Computed values

Crystal  Space group  System  Method  Result  lab value
rhombohedral Pb₉(ClO₄)₂F₁₆  R-3  -  r²SCAN+rVV10  ρ 6.90 g cm⁻³; energy relative to competing phases 43 meV atom⁻¹; cohesive energy 3.82 eV per atom  -
Th2S3-type titanium(III) oxide  -  -  HSE06  heat of formation -3.01 eV per atom  Ti2O3 (R-3c): formation enthalpy = -1519 kJ/mol (298 K)
rhombohedral ZnSnBiAs  R3m  -  r²SCAN+rVV10  B0 50 GPa  -
CaAl2SiN4  I-42m  (101) surface  r2SCAN  specific surface energy 2.00 J/m²  -